Calculated properties

As10Cu4Sn in R3m, substitutional Hg on the Cu site (4-fold site), 1 in 8 by PBE -> a 8.046 Å, c lattice constant 19.50 Å, average nearest-neighbor distance at the 4-coordinate dopant site 2.605 Å, ΔV/V (per-atom volumes) 4.601 %